Simulation summary

According to a mean-field microkinetic model on optB88-vdW//rev-vdW-DF2 (worse than guessing on published processes), thermal ALD of Ir on Ir(111) from Ir(hfac)(CO)2, then CH3CH2I, then H2 (doses: 10 Pa for 2 s then 100 Pa for 10 s then 100 Pa for 10 s, with 5 s purges, hfac: hexafluoroacetylacetonate) (remark: this model missed its lab check; the model has no sink for the precursor's carbon, so any that stays limits growth; no growth of Ir, with solid C favoured; that may be false, as this functional puts deposition too far uphill) has a net GPC (Ir, 100 °C) of 0.0070 atoms/nm².